First-principles data

crystal & space group & case & functional & remark & result \\
\hline
Cd8S5Se3 & P3m1 & Br substituting for S (site 3 of 5), 1 in 15 & r2SCAN+D4 & doubtful: it includes the strain energy of another functional's geometry & substitutional energy 0.87 eV \\
tetragonal Fe$_2$NNiO(110) surface & I4mm, tetragonal & 4.0 Å film & GGA-PBE & - & surface energy γ 0.76 J/m² \\